r2SCAN+rVV10 gives vacancy-ordered double perovskite PtRb₂Br₆ a formation enthalpy of -1.19 eV/atom. r2SCAN+D4 gives Bi₂Ge₂As₂Se₃ (P3̄m1) a cell volume per atom of 26.8 Å^3/atom. r2SCAN, quasi-harmonic to first order predicts that WHo₆O₁₂ (R3̄) has an average linear CTE at 300 K (r2SCAN) of 8.2 10⁻⁶/K, a mean α_L (r²SCAN, 300–1000 K) of 9.3 10⁻⁶/K, a mode-averaged Grüneisen parameter at 300 K calculated with the r²SCAN functional of 1.59 and a r2SCAN thermal pressure coefficient at 300 K of 3.94 MPa/K. a learned potential, on a structure that the potential relaxed and DFT didn't predicts that ScRhH (P4/mmm) has a V_MLIP (MLIP-relaxed geometry, not DFT-relaxed) of 11.84 Å^3/atom, a formation energy from a machine-learning potential on its own relaxed structure without DFT relaxation of -0.755 eV/atom and a machine-learned force field energy above the hull of competing phases (MLFF-optimised geometry, not optimised by DFT) of 41 meV atom⁻¹. r2SCAN+rVV10 gives Y₅Sr₂As₅ (I4/mmm) a bulk modulus B of 51 GPa, a shear modulus G of 32 GPa and a Young modulus of 80 GPa. DFT (r2SCAN) gives ReFeB (Pnma) (no spin) a formation enthalpy of -0.10 eV/atom. vdW-DF-cx gives rock-salt SnSe (Fm-3m) a formation enthalpy of -0.45 eV/atom. Experiment gives SnSe (Pnma) a formation enthalpy of -88.7 kJ/mol (298.15 K). r2SCAN+rVV10 gives Li₂B₂O₅ (C2) a formation enthalpy of -2.21 eV/atom. GW (G₀W₀@r2SCAN) predicts that TaO₅P (Cc) has a theoretical bandgap of 6.11 eV. hybrid DFT (HSE06) gives HgTh2N2Te2 (P42/nmc) a cell volume per atom of 24.7 Å^3/atom. r2SCAN+D4 predicts that GeH3Cl (Cmc21) has a theoretical bandgap of 5.19 eV. rev-vdW-DF2 predicts that SnPbS₂ (Pmc2₁) has a ρ_calc of 6.26 g/cm^3, a ΔE vs. competing phases of 22 meV atom⁻¹ and a N(E_F) of 0.01 per eV per atom. As measured, SnPbS2 (teallite, GeS type, Pnma) has a density of 6.501 g/cm³ (298 K, X-ray diffraction). HSE06+D3 gives KLi₂CO₃F (P6₃22) a theoretical smallest direct band-gap energy E_g,dir of 7.02 eV, a ρ_calc of 2.25 g/cm^3 and a ΔE vs. competing phases of 7 meV atom⁻¹. r2SCAN+rVV10 predicts that InCsSb (P4/nmm) has an intraband plasma frequency maximised over crystal directions of 4.63 eV and a range of the plasma energy ħω_p over all directions (highest minus lowest) of 4.02 eV. phonons alone in PBEsol, at 300 K predicts that SnAuLi (P6₃/mmc) has an electronic mean free path ℓ at T = 300 K of 8.6 nm. r2SCAN+rVV10 predicts that TlIF₆ (R3̄) has a ρ_calc of 5.75 g/cm^3, a ΔE vs. competing phases of 60 meV atom⁻¹ and a cohesive energy (E_coh) of 2.89 eV/atom.